First-principles data

Crystal & Space group & experimental value & Functional & Result \\
\hline
Li₃Mn₂Nb₃O₁₂ & R3, #146 & - & DFT (r2SCAN) & ρ 4.80 g cm⁻³; energy above the lowest-energy combination of other phases 47 meV/atom; cohesive energy of the solid 5.80 eV atom⁻¹ \\
La₃Cr₂Ta₂O₁₂ & P1, #1 & - & DFT (PBE) & ρ 7.27 g cm⁻³; energy above the lowest-energy combination of other phases 88 meV/atom; cohesive energy of the solid 6.79 eV atom⁻¹; DOS at the Fermi level 0.17 per eV per atom \\
Ba₃Lu₂O₆ & R3̄c, #167 & - & DFT (r2SCAN) & ρ 7.49 g cm⁻³; energy above the lowest-energy combination of other phases 12 meV/atom; cohesive energy of the solid 6.17 eV atom⁻¹ \\
Sr6Sn2NH & Fm-3m & - & DFT (PBE) & ρ 4.43 g cm⁻³; energy above the lowest-energy combination of other phases -53 meV/atom; cohesive energy of the solid 3.03 eV atom⁻¹ \\
CsPrCdTe₃ & Cmcm, #63 & density 5.515 g/cm³ (orthorhombic, calculated from X-ray cell) & r2SCAN+rVV10 & ρ 5.50 g cm⁻³; energy above the lowest-energy combination of other phases -22 meV/atom \\
YHfSbO₆ & P1̄, #2 & - & DFT (r2SCAN) & ρ 7.33 g cm⁻³; cohesive energy of the solid 6.36 eV atom⁻¹ \\
Ba2CaUO6 & P21/c & - & DFT (r2SCAN) & ρ 6.58 g cm⁻³; energy above the lowest-energy combination of other phases -52 meV/atom; cohesive energy of the solid 6.26 eV atom⁻¹ \\
Y2MgGe2 & P4/mbm & - & DFT (r2SCAN) & ρ 5.16 g cm⁻³; energy above the lowest-energy combination of other phases -26 meV/atom; cohesive energy of the solid 4.42 eV atom⁻¹; DOS at the Fermi level 0.25 per eV per atom \\
epsilon-FeSi & P213 & density 6.1 g/cm³ (cubic, 298 K) & DFT (r2SCAN) & ρ 6.41 g cm⁻³; energy above the lowest-energy combination of other phases -17 meV/atom; cohesive energy of the solid 4.94 eV atom⁻¹; DOS at the Fermi level 0.57 per eV per atom \\
CrV₂O₅ & Cmc2₁, #36 & - & r2SCAN+U & ρ 4.41 g cm⁻³ \\
NaLaS₂ (sodium lanthanum sulfide) & P3̄m1, #164 & - & r2SCAN+rVV10 & ρ 3.69 g cm⁻³; energy above the lowest-energy combination of other phases 30 meV/atom; cohesive energy of the solid 4.98 eV atom⁻¹ \\
Fe₃ScO₆ & Pna2₁, #33 & - & DFT (r2SCAN) & ρ 4.63 g cm⁻³; energy above the lowest-energy combination of other phases 57 meV/atom; cohesive energy of the solid 5.68 eV atom⁻¹ \\
Na₂GeSe₃ & P2₁/c, #14 & Na2GeSe3 (monoclinic, second modification): density 3.72 g/cm³ (calculated from lattice parameters, X-ray) & r2SCAN+rVV10 & ρ 3.80 g cm⁻³; energy above the lowest-energy combination of other phases -7 meV/atom; cohesive energy of the solid 3.29 eV atom⁻¹ \\
KHgAs & P6₃/mmc, #194 & - & DFT (r2SCAN) & ρ 5.83 g cm⁻³; cohesive energy of the solid 1.85 eV atom⁻¹; DOS at the Fermi level 0.03 per eV per atom \\
Cs₃Rb₂Ca₂Cl₉ & I4/mmm, #139 & - & r2SCAN+rVV10 & ρ 2.86 g cm⁻³; energy above the lowest-energy combination of other phases 36 meV/atom; cohesive energy of the solid 3.77 eV atom⁻¹ \\
CeCo₂Be₂ & I4/mmm, #139 & - & DFT (PBE) & ρ 6.96 g cm⁻³; cohesive energy of the solid 4.57 eV atom⁻¹; DOS at the Fermi level 0.52 per eV per atom \\
BeSn(BO₃)₂ & R3̄, #148 & - & DFT (r2SCAN) & ρ 4.81 g cm⁻³; cohesive energy of the solid 5.94 eV atom⁻¹ \\
SrCuScTe₃ & Cmcm, #63 & - & r2SCAN+rVV10 & ρ 5.83 g cm⁻³; energy above the lowest-energy combination of other phases -10 meV/atom; cohesive energy of the solid 4.27 eV atom⁻¹ \\
Li₄Ag₂Al & Cmmm, #65 & - & r2SCAN+rVV10 & ρ 3.66 g cm⁻³; energy above the lowest-energy combination of other phases 41 meV/atom; cohesive energy of the solid 2.49 eV atom⁻¹; DOS at the Fermi level 0.34 per eV per atom \\
Ca₂WPN₅ & Ima2, #46 & - & DFT (r2SCAN) & ρ 5.65 g cm⁻³; cohesive energy of the solid 5.42 eV atom⁻¹ \\
MnOsAs & P6̄2m, #189 & - & DFT (r2SCAN) & ρ 11.83 g cm⁻³; energy above the lowest-energy combination of other phases 207 meV/atom; cohesive energy of the solid 4.83 eV atom⁻¹; DOS at the Fermi level 0.29 per eV per atom \\
CsAuGa & Cmce, #64 & - & DFT (r2SCAN) & ρ 5.65 g cm⁻³; energy above the lowest-energy combination of other phases 220 meV/atom; cohesive energy of the solid 2.44 eV atom⁻¹; DOS at the Fermi level 0.35 per eV per atom \\
KCdCl₃ (potassium cadmium trichloride) & Pnma, #62 & density 3.33 g/cm³ (E24) & r2SCAN+rVV10 & ρ 3.42 g cm⁻³; energy above the lowest-energy combination of other phases -29 meV/atom; cohesive energy of the solid 3.06 eV atom⁻¹ \\
Na₂MgMoO₅ & P4/nmm, #129 & - & DFT (r2SCAN) & ρ 3.38 g cm⁻³; energy above the lowest-energy combination of other phases 119 meV/atom; cohesive energy of the solid 4.92 eV atom⁻¹ \\